interstitial N near the interface of SiO2 on Si3N4, 3.1 Å into the amorphous Si3N4 from interface 1, bonded to 1 N + 2 Si at charge +1, bonded to 3 Si at charge -3 by HISS (remark: one site in one model; shallow levels aren't counted) -> stable charge state at the VBM of amorphous Si3N4 1 e, q(E_F = E_CBM), a-Si3N4 -3 e